First-principles data

SH⁺ + Se(SH) + 2e⁻ fragmentation channel of gas-phase Se(SH)2 under electron impact by r²SCAN-D4//ωB97X-D3(BJ) (remark: not checked against measurements) => thermochemical threshold Eth(0 K) 12.48 eV
amorphous Al2O3 film surface with an areal OH density of 7.2/nm², tricarbonyl(cycloheptatriene)molybdenum adsorbed on a full inhibitor layer of aniline (bound by aniline + OH* → C6H6N* + H2O; 4.5 per nm²), less one molecule per cell,, 1.11 nm² cell by ωB97M-V//r²SCAN+rVV10 (remark: not checked against measurements; one patch of a glass that a learned potential made; the slab has a lower form) => ΔE_ads for the molecularly adsorbed state (negative = stable) -0.79 eV
the reaction O2* → 2 O* on Ir(111) precovered with 3.1 acac per nm², 1.61 nm² cell, acac: acetylacetonate by r²SCAN+rVV10//rev-vdW-DF2 (remark: the same calculation in rev-vdW-DF2 missed its lab check on clean surfaces' barriers; the layer has a lower arrangement that the search missed; the barrier may be far too high, as the path may not begin at the reactant's lowest pose; counts from the reactant's rearranged layer; the top may be too high, as its layer is in a higher form than the reactant's; the search may have missed a lower arrangement of the layer; any barrier to entering the layer is left out) => apparent activation barrier, referenced to the gas-phase reactant -1.11 eV
stack of HfO2 (monoclinic, (010) orientation) between TiN(001) electrodes with its oxygen content raised by 3.7 atoms/nm², added O atom (bonded to 2 Hf at 2.03 to 2.17 Å and 2 Ti at 2.07 to 2.51 Å; 2.0 Å into the monoclinic HfO2(010) from the electrode's outer plane) at interstitial O (2.0 Å into the monoclinic HfO2(010) from the electrode's outer plane) in a stack by r²SCAN (remark: one small model of the interface; includes a wider rearrangement of the stack) => O Bader charge (ground state) -1.31 e, core-hole-induced increase in on-site electron occupation for bands within about 1 eV of EF 0.00